Computed values

Pu2F5 (space group C2/c)
functional: DFT (r2SCAN)
net magnetic moment: 0.00 μB/atom

LaYCu2Ga2 (space group P-3m1)
functional: DFT (r2SCAN)
states at the Fermi level: 0.59 per eV per atom